DFT results

| crystal | space group | system | functional | ⁴³Ca nuclear quadrupole coupling constant [MHz] | net unpaired spin inside the atomic Voronoi polyhedron [electrons] |
|---|---|---|---|---|---|
| wurtzite AlN | P63mc | B on Al's site next to Ca on Al's site, charge 0, spin 1/2, about Cs symmetry, nucleus: Ca with 4 N at 2.19 to 2.26 Å, part of the defect, 3.0 Å from the atom with the most spin | r2SCAN on HSE06 geometries | -1.81 | 0.000 |